Calculated properties

HSE06 hybrid DFT gives CaRh<sub>3</sub>SiGe (P-6m2) (remark: without LO-TO splitting) a maximum zone-center phonon frequency (no LO-TO splitting) of 396 cm-1. r2SCAN meta-GGA predicts that LaRuNAs (P4/nmm) has a ΔE<sub>f</sub> of -0.98 eV/atom.